First-principles data

| Compound | Symmetry | Case | Functional | Remark | Result |
|---|---|---|---|---|---|
| orthorhombic CaRhIr | Imma | spin-orbit: if heavy | the Boltzmann equation for a metal (on r2SCAN's electron-phonon coupling, with PBEsol's spin-orbit correction) | - | resistivity due to electron-phonon scattering at room temperature 91.75 uOhm cm; lowest principal value of ρ_e-ph at room temperature from r2SCAN with any correction for spin-orbit interaction 70.99 uOhm cm; resistivity along the most resistive direction divided by that along the least resistive (r²SCAN, any spin-orbit correction included) 1.55; electron MFP at room temperature 2.0 nm; τ_Drude (300 K, r2SCAN, SOC-corrected where applicable) 3.7 fs; electrical resistivity of a square nanowire 8 nm wide at room temperature (r2SCAN, with any SOC correction) 82.0 uOhm cm |
| cubic LiCuBe4 | F-43m | spin-orbit: if heavy | phonons alone in r2SCAN, at 300 K | - | resistivity due to electron-phonon scattering at room temperature 13.98 uOhm cm; electron mean free path λ at room temperature (r2SCAN, with any SOC correction) 15.1 nm |
| tetragonal TiFeCo4Ge2 | I41/amd | - | phonons alone in PBEsol, with the spins held in order, at 300 K | relaxed again to a c axis 11% longer than its try's | resistivity due to electron-phonon scattering at room temperature 93.50 uOhm cm; electron mean free path due to electron-phonon scattering at room temperature 2.6 nm |
| rhombohedral NaPdAl4As2 | R-3m | spin-orbit: if heavy | phonons alone in r2SCAN, at 300 K | - | resistivity due to electron-phonon scattering at room temperature 22.73 uOhm cm; electron mean free path λ at room temperature (r2SCAN, with any SOC correction) 19.5 nm |